At the r2SCAN, from the optical spectrum level, Ca₈Pd₇ intermetallic (space group Pm3̄m) shows an intraband plasma energy ħω_p of 3.49 eV.

At the r2SCAN+D4 level, α-PtO2 (space group P-3m1) shows a V/N of 11.6 A^3/atom.